Computed values

| Formula | Space group | experiment | Functional | Shear elastic modulus [GPa] | Young's modulus E [GPa] |
|---|---|---|---|---|---|
| zinc-blende cobalt monoxide | - | CoO (Fm-3m): Young's modulus 170 GPa; CoO (cubic, Fm-3m): shear modulus 70 GPa (293 K, polycrystal average from single-crystal data) | r2SCAN+U | 37 | 102 |
| iron tetrafluoride | P21/c, #14 | - | r2SCAN+U | 14 | 35 |
| BaSe2S | Cmm2, #35 | - | r2SCAN+rVV10 | 25 | 62 |
| Ir3Ge7 | Im-3m, #229 | - | r2SCAN meta-GGA | 100 | 249 |
| CoRhAs | Pnma | - | r2SCAN meta-GGA | 40 | 111 |
| LiScVO4 | Cmcm | - | r2SCAN meta-GGA | 57 | 148 |
| La6Cu5GaAl18 | P4mm | - | r2SCAN meta-GGA | 56 | 137 |
| CaFe2Ge2 | C2/m | - | r2SCAN meta-GGA | 55 | 135 |
| SbO(AsO4) | P212121, #19 | - | r2SCAN meta-GGA | 46 | 112 |
| CsRbKAuPb3Sn | P21/m, #11 | - | r2SCAN+rVV10 | 9 | 22 |
| ScNiGa | Pnma, #62 | - | r2SCAN meta-GGA | 31 | 86 |
| WFe3P2 | Pmn21, #31 | - | r2SCAN meta-GGA | 109 | 283 |
| Hf3ZrCrFeAl6 | Pm, #6 | - | r2SCAN meta-GGA | 97 | 232 |
| TaMn2 Laves phase | - | - | r2SCAN meta-GGA | 115 | 262 |
| CoNi2Zn | Fm-3m | - | r2SCAN meta-GGA | 49 | 136 |
| NaCa6Mn7Te14 | P-3, #147 | - | r2SCAN meta-GGA | 21 | 55 |